formula, symmetry, case, theory, remark, work function [eV]
trigonal PbSiN2, P3m1, "nanosheet, 3L", SCAN, doubtful, 6.1